DFT results

[optB86b-vdW] Mg2LuAg in F-43m, lattice fixed to that of Mg2LaAg: density of states within about 0.2 eV of the Fermi energy = 0.709 states/eV per atom, Fermi velocity averaged over the Fermi surface = 5.283 10⁵ m/s
[PBEsol] FeB-type HfSi in Pnma, strained +3.38% in shear between [010] and [100]: calculated energy band gap = 0.00 eV
[OFR2] BaCu2Si in P6_3/mmc: formation energy from the elements = -0.29 eV per atom
[r²SCAN+SOC] BaCrF6 in R-3m, under 12 GPa: density of states within about 0.2 eV of the Fermi energy = 0.604 states/eV per atom, largest single-site spin moment (m_max) = 1.975 μB, largest orbital moment magnitude on any atom = 0.141 μB